formula, case, functional, remark, result
W on Ga's site with added H near the interface of amorphous SiO2 on β-Ga2O3(-201), 2.6 Å from interface 1 on the β-Ga2O3 side, r²SCAN, one site in one model; not checked against measurements, transition level above valence band of β-Ga2O3 (+4/+3) 0.71 eV; transition level above valence band of β-Ga2O3 (+3/+2) 1.94 eV
C on O's site near the interface of amorphous Al2O3 on β-Ga2O3(-201), 0.8 Å into the β-Ga2O3 from interface 1, HISS, one site in one model; a metastable level in HSE06; the same calculation in HSE06 missed its lab check, transition level above valence band of β-Ga2O3 (+1/0) 2.44 eV